Calculated properties

r2SCAN molecular dynamics predicts that the recoil ejection of AlBr from the surface of initially clean Al(110) with 6.7 Br atoms added per nm² (outward-normal kick to the whole AlBr group incl. shared ligands, 7 Al-Al, 1 Al-Br and 1 Br-Al bonds to the surface, Al 2.24 Å below the highest atom, 0.90 nm² cell, 0 K, single trajectory at 3.651 eV recoil) has a largest slab-atom displacement at the moment the ejected AlBr comes clear of 0.61 Å.

r2SCAN molecular dynamics gives the recoil ejection of HCl from the surface of HfO$_2$($\bar{1}$11) in its monoclinic phase, terminated by 2.3 terminal and 2.3 bridging OH per square nanometre, with HCl then added at 6.1 per square nanometre (single trajectory, 0.3374 eV kick to the whole HCl along the outward normal, not covalently bound, Cl topmost, 1.31 nm² surface cell at 0 K) a largest slab-atom displacement at the moment the ejected HCl comes clear of 0.32 Å.

r2SCAN molecular dynamics gives the recoil ejection of CuO from the surface of initially clean Cu(111) with 4.6 O atoms added per nm² (CuO with its shared ligands kicked outward normal to the surface, its Cu bonded to 9 surface Cu atoms and its O atoms making 2 bonds to surface Cu, Cu 1.10 Å under the uppermost atom, 0.66 nm², 0 K, one run at 7.869 eV recoil) a largest slab-atom displacement at the moment the ejected CuO comes clear of 0.31 Å.

r2SCAN molecular dynamics gives the recoil ejection of GeH from the surface of Ge(100)-(2×1) in the aligned arrangement of OH and H, one of each per dimer, the OH all on the same side of the row (GeH with 3 Ge-Ge bonds to the surface given 8.223 eV of translational energy straight out along the normal, its Ge starting 2.12 Å under the highest atom, single run in a 1.28 nm² cell at 0 K) a largest slab-atom displacement at the moment the ejected GeH comes clear of 1.80 Å.